When CdHg2ZnTe4 (space group Pmm2) is calculated with r2SCAN+rVV10+SOC, the theoretical smallest direct gap is 0.172 eV.